First-principles data

With r2SCAN+rVV10, we obtain for the reaction In-O + H2S → In-SH + H-O of one molecule with one In-O bond in amorphous-phase In2O3 (at one 2.32 Å bond picked for a low product, with the attacked In bonded to 5 O, and the leaving O to 4 In at angles of 90°, 105° and 135° to the bond) (remark: a learned potential made the glass; other bonds change too; the molecule falls apart with no barrier; includes a lasting rearrangement of the glass) a ZPE correction to the reaction energy (from the gas-phase molecule and pristine glass) of 0.21 eV.
With rev-vdW-DF2, we obtain for CCF adsorbed on the Ir (100) facet a shortest C–Ir bond length between adsorbate and surface of 1.98 Å, an internal C-C bond length of the adsorbate of 1.44 Å and an adsorbate C–F bond length of 1.34 Å.
Calculations on AlH(CH3)2* → Al(CH3)2* + H* on Al/Co-terminated CoAl(110) with 6.6 preadsorbed CH3 per nm² (0.91 nm² cell) with r2SCAN+rVV10//rev-vdW-DF2 (remark: the same calculation in rev-vdW-DF2 missed its lab check on clean surfaces' barriers; the layer rearranges into a higher form than its reference, and a lower one may exist; the slab's lower magnetic state isn't used) yield a reaction barrier measured from the adsorbed reactant of 0.26 eV.
Calculations on the prereactive complex in the gas-phase abstraction reaction of RuH2(PF3)4 with CH3 forming RuH(PF3)4 and CH4 (doublet) with PW6B95-D3(BJ)//ωB97X-D3(BJ) (remark: not checked against measurements) yield a ΔH(298 K) relative to separated reactants of -4.9 kJ mol⁻¹.
Calculations on the sulfur–lithium complex (S_O–Li_Ga) in beta-gallia (C2/m) (charge +1, spin 1/2, on the Ga site with 4 O at a mean 1.84 Å and the O site with 3 Ga at a mean 1.91 Å, about C1 symmetry, nucleus: S with 1 O at 1.59 Å, 1 Ga at 2.38 Å and 1 Li at 2.47 Å, part of the defect and with the most spin) with HSE06 (remark: this charge is never the stable one) yield an e²Qq/h of ³³S of 47.0 MHz, an EFG asymmetry (Vxx − Vyy)/Vzz of 0.62, a net spin within the atom's Voronoi cell of 0.661 electrons, a spin-up minus spin-down s occupation in the atom's PAW sphere of 0.017 electrons, a l = 1 component of the spin population in the atom's PAW sphere of 0.430 electrons and an atomic d spin population ρd (PAW sphere) of 0.006 electrons.
Calculations on the reaction Ni(tmeda)(CH3)Cl* + H* → Ni(tmeda)Cl* + CH4* on Al-terminated Ni2Al3(10-11) (tmeda: tetramethylethylenediamine) with harmonic transition-state theory on optB88-vdW//rev-vdW-DF2 (remark: the same calculation in rev-vdW-DF2 missed its lab check on barriers; a bond is so stretched that an adsorbate may be little more than its pieces; the barrier may be far too high, as the path may not begin at the reactant's lowest pose; only an estimate, as no saddle converged; further bonds break past the saddle) yield a base-10 logarithm of the per-site forward rate constant in s⁻¹ at 200 °C and unit coverages of -14.6, a base-10 logarithm of the per-site forward rate constant in s⁻¹ at 300 °C and unit coverages of -9.6 and a base-10 logarithm of the per-site forward rate constant in s⁻¹ at 400 °C and unit coverages of -6.1.
Calculations on the etch step (*Ge)(*Si)(*SiF)SiF + F(g) → (*Ge)(*SiF)SiF2 + *Si• (F• breaking the Si-Si back bond; Ge in place of one of the site's Si neighbours) on (2×1) Si(100) with one fluorine atom chemisorbed on each atom of the surface dimers (1.18 nm² cell) with r2SCAN+rVV10 yield an outward dipole difference per cell, μ_final − μ_initial, between the surfaces after and before the step, with any gaseous product desorbed of -0.02 e Å.
Calculations on ZB AlN containing 25% zinc and 25% tin (cation basis) (stress-free, one quasi-random Al24Zn12Sn12N48 cell) with r2SCAN (remark: not checked against measurements) yield an energy relative to the wurtzite phase of 4.3 meV per formula unit.